Computed values

r2SCAN meta-GGA gives the (100) face of cubic perovskite RbPaO3 an E_surf of 0.9 J m-2.
r2SCAN meta-GGA predicts that Ca5Sc2O8 (C2/m) has a modulus of rigidity (G) of 78 GPa and a Young's modulus of elasticity of 191 GPa.